Computed values

Task: estimate the r²SCAN+rVV10 result for LiPdCl$_4$ (space group P-1, #2).
Answer: minimum Pd–Cl interatomic distance 2.33 angstrom and minimum Li–Cl interatomic distance 2.50 angstrom

Q: What does DFT (r2SCAN) give for SrPtZnGe$_2$ (space group I-4m2, #119)?
A: The minimum Pt–Ge interatomic distance is 2.55 angstrom, the minimum Zn–Ge interatomic distance is 2.55 angstrom and the minimum Sr–Ge interatomic distance is 3.31 angstrom.

Task: estimate the r²SCAN+U result for CoPdO$_3$ (space group R-3, #148).
Answer: minimum Co–O interatomic distance 1.99 angstrom and minimum Pd–O interatomic distance 2.01 angstrom

Q: What does DFT (r2SCAN) give for Zr$_5$Al (space group P-62m, #189)?
A: The Zr–Zr nearest-neighbor distance is 3.01 angstrom and the minimum Zr–Al interatomic distance is 3.08 angstrom.

Task: estimate the r²SCAN+rVV10 result for Ba$_3$P$_4$ (space group Fdd2, #43).
Answer: P–P nearest-neighbor distance 2.23 angstrom and minimum Ba–P interatomic distance 3.15 angstrom

Task: estimate the r²SCAN+rVV10 result for KTbIn$_2$Cl$_6$ (space group R3, #146).
Answer: minimum Tb–Cl interatomic distance 2.62 angstrom, minimum K–Cl interatomic distance 3.00 angstrom and minimum In–Cl interatomic distance 3.05 angstrom

Q: What does DFT (r2SCAN) give for Mg2Au9Zn3 (space group C222)?
A: The minimum Au–Zn interatomic distance is 2.68 angstrom, the Au–Au nearest-neighbor distance is 2.73 angstrom and the minimum Mg–Au interatomic distance is 2.79 angstrom.

Q: What does r²SCAN+rVV10 give for Y$_7$RuI$_{12}$ (space group R-3, #148)?
A: The minimum Y–Ru interatomic distance is 2.67 angstrom and the minimum Y–I interatomic distance is 3.03 angstrom.

Q: What does r²SCAN+rVV10 give for Ca$_3$BiP (space group C2/m, #12)?
A: The minimum Ca–P interatomic distance is 2.74 angstrom and the minimum Ca–Bi interatomic distance is 3.18 angstrom.

Task: estimate the r²SCAN+rVV10 result for Y$_2$PoSe$_2$ (space group Immm, #71).
Answer: minimum Y–Se interatomic distance 2.83 angstrom and minimum Y–Po interatomic distance 3.12 angstrom

Q: What does DFT (r2SCAN) give for Ag$_3$SbCl$_2$F$_6$ (space group C2/m, #12)?
A: The minimum Sb–F interatomic distance is 1.90 angstrom and the minimum Ag–Cl interatomic distance is 2.47 angstrom.

Task: estimate the DFT (r2SCAN) result for CaRu$_2$Si$_2$ (space group I4/mmm, #139).
Answer: minimum Ru–Si interatomic distance 2.36 angstrom and minimum Ca–Ru interatomic distance 3.19 angstrom